{"formula": "CaIn₂Pd", "sg": "No. 63", "xc": "r2SCAN", "unscreened plasma frequency ω_p from the r²SCAN functional [eV]": 4.87, "r2SCAN resistivity of a square wire of width 8 nm at 300 K [micro-ohm cm]": 25.5, "ρ_ph(77 K) from Ziman's formula with r2SCAN [micro-ohm cm]": 3.14, "r2SCAN Drude scattering time τ at 300 K [fs]": 13.1, "r2SCAN phonon-limited TCR at 300 K [% per K]": 0.347, "ρ_max/ρ_min over crystal directions in r2SCAN": 1.80}